Compound, Space group, Case, Theory, Remark, Result
LuAgSeTe, R-3m, -, rMS-RPBEl, -, mean electron mass 0.48 m_e
AlB4N5, Imm2, -1% biaxial strain in the (001) plane, DFT-HSE06, -, computed smallest direct gap 4.809 eV
ordered Ba0.25Sr0.75ClF, I4mm, -, DFT-HSE06, -, lowest optical phonon at the zone centre (negative if imaginary) 61.04 cm⁻¹
ordered AlP0.5Sb0.5, R3m, at 2 GPa, DFT-PBEsol, -, volume 24 Å³/atom
Ca2ZnTe3, P-3m1, -, PET-MAD-S 1.6 (machine-learned potential), without LO-TO splitting, top optical phonon 235 cm-1
LuInNb2O8, Cm, -, DFT-HSE06, -, computed band gap 5.0 eV
bismuthinite (Bi2S3), Pnma, -2.4% uniaxial strain along [001], r²SCAN+D3(BJ), -, longest distance from Bi to its first shell of neighbours 3.416 Å; mean transverse strain 0.672 %
magnesium mercury telluride MgHg6Te7, R3m, +0.8% uniaxial strain along [0001], DFT (LDA), -, computed band gap 0.0 eV
Ca-Mg-Ag-Zn compound CaMgAg2Zn, F222, -, DFT-HSE06, -, density of states within about 0.4 eV of the Fermi level 0.398 states/eV per atom; highest zone-centre vibration of the computed cell 225.4 cm⁻¹
yttrium indium sulfide Y2InS, R-3m, -, r²SCAN+rVV10, doubtful, mean Fermi velocity 4.715 10⁵ m/s
Pt-Ir-Ni-Al compound PtIrNi2Al4, Pmm2, -, HSEsol, "doubtful: the k-mesh, or the interpolation on it, may be too coarse", density of states within about 0.2 eV of the Fermi level 0.204 states/eV per atom
manganese iron selenide MnFeSe2, P-4m2, -, r²SCAN+rVV10, -, volume 19 Å³/atom